DFT results

We ran r²SCAN on thermessaite (K2AlSO4F3) and found that its mean Bader charge (K) is 0.91 e, its mean Bader charge (Al) is 2.63 e, its mean Bader charge (S) is 4.09 e, its mean Bader charge (O) is -1.47 e and its mean Bader charge (F) is -0.89 e.

When La(BH4)3 [Fm-3c] is calculated with r²SCAN, the electrons per atom (filled shells, La 5d) is 1.4, the band centre from the valence band top (filled shells, La 5d) is -1.85 eV, the electrons per atom (filled shells, La 4f) is 0.2, the band centre from the valence band top (filled shells, La 4f) is -0.52 eV, the electrons per atom (filled shells, B 2p) is 2.7 and the band centre from the valence band top (filled shells, B 2p) is -0.88 eV.

When CaFe2O4 [Cmcm] is calculated with r2SCAN+U, the formation energy is -2.17 eV per atom. Measurements on CaFe2O4 (Pnma) find a formation enthalpy of -1530.9 kJ/mol (298 K).

We ran r²SCAN on AgIrBa5 [C2/c, monoclinic] and found that its plasma frequency is 1.57 eV, its rms Fermi velocity is 2.78 ×10⁵ m/s, its resistivity times mean free path is 58.1 ×10⁻¹⁶ Ω m², its lowest plasma frequency is 1.42 eV, its highest plasma frequency is 1.67 eV and its resistivity times mean free path along best axis is 50.5 ×10⁻¹⁶ Ω m².

When RuVB2 [Pmc21, orthorhombic] is calculated with r²SCAN (remark: metallic, and in good metals electrons carry most of the heat), the bulk over shear modulus is 1.97, the longitudinal sound speed is 7.79 km/s, the transverse sound speed is 4.29 km/s, the mean sound speed is 4.78 km/s, the Debye temperature is 676 K and the minimum lattice thermal conductivity is 2.1 W/(m K).

When Mn5Te8 [P-3m1] is calculated with r2SCAN+rVV10, the mean Bader charge (Mn) is 0.91 e and the mean Bader charge (Te) is -0.57 e.

We ran r²SCAN on AgRu2Hf3 [P4/mmm, tetragonal] and found that its mean interband ε2 from 800 to 2500 nm is 30.

We ran r²SCAN on ZrAsSe [P4/nmm, tetragonal] and found that its mean Bader charge (Zr) is 1.81 e, its mean Bader charge (As) is -0.69 e and its mean Bader charge (Se) is -1.12 e.